Simulation summary

r2SCAN run on cubic K4AgMg3F12 (space group Im-3m) finished: average electron effective mass = 24.00 m_0
r2SCAN run on Dy2HfS5 (space group Pnma) finished: average electron effective mass = 0.71 m_0
r2SCAN run on Nd2Ti2O7 (space group P21) finished: average electron effective mass = 2.40 m_0
r2SCAN+rVV10 run on orthorhombic RbP7 (space group Pbcm) finished: average electron effective mass = 1.80 m_0